Simulation summary

In₂AuPdBa (space group P4/nmm) by r²SCAN → In 5s electron count per atom (filled states) 1.4, In 5s-band center vs. EF (occupied states) -5.42 eV, In 5p electron count per atom (filled states) 2.3, In 5p-band center vs. EF (occupied states) -2.54 eV
CuCaBaGeSi₂ (space group Fmmm) by r²SCAN → Ge 4p electron count per atom (filled states) 3.6, Ge 4p-band center vs. EF (occupied states) -2.66 eV, Si 3p electron count per atom (filled states) 3.4, Si 3p-band center vs. EF (occupied states) -2.99 eV
GaZn₃Cu₁₂ (space group P4/mmm) by r²SCAN → Cu 3d electron count per atom (filled states) 9.8, Cu 3d-band center vs. EF (occupied states) -3.29 eV, Zn 3d electron count per atom (filled states) 10, Zn 3d-band center vs. EF (occupied states) -7.74 eV, Ga 4s electron count per atom (filled states) 1.4, Ga 4s-band center vs. EF (occupied states) -7.14 eV
VFe3Ga (space group Cmcm) by r²SCAN → Ga 4p electron count per atom (filled states) 2.9, Ga 4p-band center vs. EF (occupied states) -3.74 eV
Mg₃LaAs₃ (space group R3̄) by r2SCAN+rVV10 → La 5d electron count per atom (filled states) 1.9, La 4f electron count per atom (filled states) 0.2, La 4f-band center vs. VBM (occupied states) -1.10 eV, As 4s electron count per atom (filled states) 1.7, As 4s-band center vs. VBM (occupied states) -9.91 eV, As 4p electron count per atom (filled states) 4.6
Sr2IrZn (space group Amm2) by r²SCAN → Ir 5d electron count per atom (filled states) 8.8, Ir 5d-band center vs. EF (occupied states) -1.77 eV, Zn 3d electron count per atom (filled states) 10, Zn 3d-band center vs. EF (occupied states) -7.31 eV
CuBa₄Sb₃O₁₂ (space group Im3̄m) by r²SCAN → Sb 5p electron count per atom (filled states) 1.1, Sb 5p-band center vs. EF (occupied states) -6.48 eV, O 2p electron count per atom (filled states) 5.1, O 2p-band center vs. EF (occupied states) -3.92 eV
SnAgK₂Cl₈ (space group P1̄) by r2SCAN+rVV10 → Sn 5p electron count per atom (filled states) 1.8, Cl 3p electron count per atom (filled states) 5.5, Cl 3p-band center vs. VBM (occupied states) -2.05 eV